DFT results

* AgBr₈Tl₂U in #10: HSE computed band gap 1.72 eV
* BPSe₄ in #23: r2SCAN+rVV10 shifted to the HSE06 gap refractive index at long wavelengths 2.45, electronic permittivity 5.98, refractive index at 589 nm 2.63, birefringence at long wavelengths 0.483, birefringence at 589 nm 0.569, onset of direct absorption at 1 per μm 2.58 eV
* Pt₂SiSr in #180: r²SCAN (remark: metallic, and in good metals electrons carry most of the heat) electronic thermal conductivity by Wiedemann Franz at 300 K 12 W/(m K), bulk over shear modulus 3.07, longitudinal sound speed 4.07 km/s, transverse sound speed 1.94 km/s, mean sound speed 2.18 km/s, Debye temperature 238 K, minimum lattice thermal conductivity 0.60 W/(m K)
* BaCrIO6 in P312: r²SCAN net moment 0.00 μB per atom
* Pd8ZnSb2 in C2/m: r²SCAN electrons per atom (filled shells, Pd 4d) 9.4, band centre from the Fermi level (filled shells, Pd 4d) -2.77 eV, electrons per atom (filled shells, Zn 3d) 10, band centre from the Fermi level (filled shells, Zn 3d) -6.98 eV, electrons per atom (filled shells, Sb 5s) 1.5, band centre from the Fermi level (filled shells, Sb 5s) -10.24 eV
* AuMn₄Pd₇ in #2: r²SCAN net moment 0.00 μB per atom
* CaNi in Cmcm: r²SCAN quadrupole coupling size (Ni) 10.9 MHz, highest NQR line (Ni) 5.46 MHz
* AlMn₂O₄ in #62: r2SCAN+U mean Bader charge (Mn) 1.70 e, mean Bader charge (Al) 2.54 e, mean Bader charge (O) -1.48 e